Y₂AgCuCl₈ [P4̄]; SevenNet-l3i5 (machine-learned potential); ΔHf: -1.65 eV/atom
TiWO₅ [I4mm]; vdW-DF-cx; volume: 17.5 Å³ per atom
CuBiO₂ [P3m1]; DFT-PBE (remark: doubtful); mh* (harmonic average over directions): 1.818 m₀
InGaTe2 [I222]; DFT-r2SCAN; volume: 31.0 Å³ per atom
Cs₂Y₂S₃O [Pm]; MACE-MPA-0 (machine-learned potential); volume: 27.3 Å³ per atom
GaP [R3̄m], biaxially strained by -1% in the (112̄0) plane; GFN1-xTB (tight binding); E_strained − E_unstrained: 1.928 meV atom⁻¹; average in-plane stress (tensile positive): -1.349 GPa
Co2Pd3Si10 [I4/mmm]; DFT-r2SCAN; ΔHf: -0.28 eV/atom
CoNi3Si4 [Pm]; GFN1-xTB (tight binding) (remark: doubtful: it relaxed to a cell whose proportions differ from the given one's by over 8%); volume: 13.3 Å³ per atom
YAlO₃ [Imma], -2.25% uniaxial deformation along [100], cell otherwise fixed; GLLB-SC; electron effective mass: 0.81 m₀
C15 HfNi₂; PET-OMat-S (machine-learned potential) (remark: without LO-TO splitting); highest-frequency Γ mode without LO–TO splitting: 346 cm^-1
AgLiTa₂O₆ [Cmmm], using the NaLiTa₂O₆ cell parameters; DFT-PBE; electron effective mass: 0.42 m₀
WSeTe, freestanding sheet, +1.2% in-plane biaxial strain; HSE06@PBE; calculated electronic band gap: 1.63 eV